Simulation summary

crystal  space group  case  functional  remark  result
tetragonal Ru₂Be₂Al  P4/mbm  (100) surface  RPA, on RPBE's structures  -  RPA adsorption energy of CO -2.00 eV
orthorhombic Dy₃InSe₂  Immm  -  r2SCAN+rVV10  -  V/N 25.2 Å3/atom
olivine-type Er₂ZnS₄  -  -  GW (G0W0@r2SCAN)  4f levels left out  theoretical band-gap energy 4.05 eV
orthorhombic PdGeTe  Pca2₁  (010) surface  BEEF-vdW, on RPBE's structures  -  BEEF-vdW hydrogen adsorption energy E_ads 0.40 eV; BEEF-vdW sulfur adsorption energy E_ads 0.08 eV; E_ads(H) − E_ads(S) (BEEF-vdW) 0.32 eV
Cu2ZnGeTe2S2  C2  -  DFT-HSE06  -  hole Fermi surface complexity factor (HSE06) 0.9; HSE06 hole effective mass along the lightest direction 0.62 mₑ; HSE06-calculated hole mass m_h along the highest-mass direction 0.80 mₑ; min[E_VB1(k) − E_VB2(k)] for the top two valence bands near the VBM (HSE06) 0.04 eV; assured hole Fermi surface complexity factor (HSE06) 0.9; assured DOS mass m_d* for holes from HSE06 0.63 mₑ
Pd4CuGa  C2/m  -  DFT-r2SCAN  -  enthalpy of formation -0.38 eV atom⁻¹
trigonal TlPt₂Se₃  P3̄m1  neutral selenium vacancy  r2SCAN+rVV10  -  change in total cell magnetization due to one vacancy 0.00 μ_B
triclinic NiAsO₃  P1  -  r2SCAN+U (on a learned potential's structures, which DFT didn't relax again where its forces were small, with any size correction from that potential's own relaxations)  -  lowest energy barrier for long-range migration of interstitial Cu 0.973 eV
monoclinic Sn₅(BF₄)F₉  P2₁/c  (100) surface  r2SCAN+rVV10  -  semilocal EA 3.07 eV; E_vac − E_VBM (semilocal DFT) 7.27 eV
tetragonal MgRhSn₄  I4/mcm  (103) surface  RPBE  -  WF 3.85 eV
tetragonal AgAlSnS₄  P4₁22  (111) surface  DFT-r2SCAN  -  surface energy σ 0.48 J m-2
Mn₂GaC MAX phase  -  -  r2SCAN+rVV10  -  B_0 171 GPa
hexagonal Mg₂In  P6̄2m  -  DFT-r2SCAN  -  crystallographic density D_x 4.00 g/cc; ΔE vs. competing phases -7 meV/atom; cohesive energy of the solid 2.07 eV atom⁻¹; N(E_F) 0.32 per eV per atom
HgNO3  P21  -  DFT-r2SCAN  -  shear elastic modulus 7 GPa; Young's modulus 18 GPa
monoclinic Li₃CaAg₂  C2/m  (100) surface  DFT-r2SCAN  -  E_ads of H₂O (r2SCAN) -0.80 eV; E_ads of NH₃ (r2SCAN) -0.75 eV; E_ads(H₂O) − E_ads(NH₃) (r2SCAN) -0.048 eV
monoclinic Zn₃TeSe₂  Cc  -  the study of doping limits (r2SCAN+rVV10, against HSE06's band edges)  -  CBM energy minus n-type Fermi-level pinning energy 0.10 eV; p-type doping limit above the VBM -0.41 eV; doping limit (lesser of n-type and p-type) -0.41 eV
orthorhombic GdNiGe₃  Cmmm  face: (0 1 0)  DFT-r2SCAN  -  γ_(010) for the most stable termination 1.14 J m-2
cubic PdNb₃₁N₃₂  Pm3̄m  -  DFT-r2SCAN  -  enthalpy of formation -1.05 eV atom⁻¹
triclinic Cu₈Zn₇Mo₁₂O₄₈  P1  -  DFT-r2SCAN  the magnetic order is undecided  magnetic moment 0.03 μB per atom
layered perovskite Sr₂MoO₄  I4/mmm  -  DFT-HSE06  -  crystallographic density D_x 5.65 g/cc; ΔE vs. competing phases 2 meV/atom
orthorhombic LiAsN₂  Pna2₁  -  DFT-r2SCAN  -  theoretical minimum direct energy gap 4.21 eV
1:2 ordered perovskite Ba₃MgTa₂O₉  -  -  DFT-r2SCAN  -  A({0001})/A_total from the Wulff construction 0.0 %
rhombohedral Pb₄Hf₃TeO₁₃  R3m  -  DD-r2SCANH with spin-orbit coupling  -  difference between the lowest direct and fundamental band gaps (E_dir − E_g) in DD-r2SCANH 0.64 eV
cubic pyrochlore Ca₂Ta₂O₇  -  -  the study of doping limits (r2SCAN, against HSE06's band edges)  -  CBM energy minus n-type Fermi-level pinning energy 0.31 eV; p-type doping limit above the VBM 0.74 eV
trigonal Sc₂TiN₃  P3̄m1  -  DFT-r2SCAN  -  elongation of the equilibrium crystal shape 1.01; flatness of the equilibrium crystal habit 1; relative area of the most exposed facet family in the Wulff construction 100 %; Wulff-averaged surface energy 1.39 J m-2; E_f of a 5 nm nanoparticle -1.966 eV atom⁻¹; sphericity Ψ of the equilibrium particle shape 0.81
tetragonal Sc₂Cu₂In  P4/mbm  (201) surface  DFT-r2SCAN  -  surface energy σ 1.34 J m-2
Zr4Co2In5  P2/m  (10-1) surface  DFT-r2SCAN  -  r2SCAN energy change on adsorption of NH₃ without dissociation -0.76 eV
ordered inverse spinel Zn₂SnO₄  P4₁22  ion: O, by: vacancy, directions: 3  a learned potential (on structures that it relaxed and DFT didn't)  -  activation energy for oxygen migration in all three dimensions by the vacancy mechanism, from a machine-learned interatomic potential 1.71 eV
YOsB4  Pbam  (120) surface  r2SCAN+rVV10  -  surface energy σ 3.02 J m-2
CePd2Si2  I4/mmm  (112) surface  DFT-r2SCAN  -  WF 3.95 eV
orthorhombic Y₆Ir₅  Immm  -  DFT-r2SCAN  -  enthalpy of formation -0.68 eV atom⁻¹
Ba3SbP  P21/c  -  r2SCAN+rVV10  -  shear elastic modulus 13 GPa; Young's modulus 35 GPa